DFT results

PET-OMat-S (machine-learned potential) predicts that HfTiGe (R3m) has an energy of formation of -0.14 eV/atom.
PBEsol gives L12 Ni3Ge (Pm-3m, #221) (remark: without LO-TO splitting) a top optical phonon of 297 cm-1.